Compound	Space group	Functional	Density [g/cc]	Mean distance to the closest neighbouring atom [angstrom]	Lattice constant a [angstrom]	Unit cell dimension c [angstrom]	Average distance from the Se site to its 13 nearest neighbors [angstrom]
ZrOSe	#129	DFT (r2SCAN)	6.859	2.433	3.675	6.676	3.024